At the DFT-PBEsol level, Pb₂NbSnO₆ (#123) shows a mean density of states in a window of roughly ±0.2 eV centred on EF of 0.352 states/eV per atom.
According to SevenNet-0 (machine-learned potential), Zn₂SnGeO₆ (#146) has a lowest optical phonon frequency at Γ (imaginary shown as negative) of 99.28 cm-1.
According to DFT (r2SCAN), ordered Sn₀.₂₅Si₀.₇₅ (#156) (in the GeSi₃ lattice) has a mean density of states in a window of roughly ±0.2 eV centred on EF of 0.096 states/eV per atom.
According to DFT-PBE, Sc₂VRhSi₃ (#62) has a ΔEf of -0.8 eV per atom.
At the DFT (r2SCAN) level, Ag₄Cu₃Al (#25) shows a cell parameter a of 2.849 angstrom, a unit cell dimension b of 8.850 angstrom, a cell length c of 4.722 angstrom, a theoretical density of 9.053 g cm⁻³, a mean nearest-neighbor separation of 2.640 angstrom and a min. Ag–1NN distance of 2.651 angstrom.
At the SevenNet-l3i5 (machine-learned potential) level, ScLaBiAlO6 (R3) shows a ΔEf of -2.6 eV per atom.
At the hybrid DFT (HSE06) level, InSnBr₃ (#62) shows a theoretical band gap of 2.5 eV.
At the MACE-MPA-0 (machine-learned potential) level, SrSnTi₂O₆ (#99) (remark: doubtful: it relaxed to a cell whose proportions differ from the given one's by over 8%) shows a ΔEf of -2.8 eV per atom.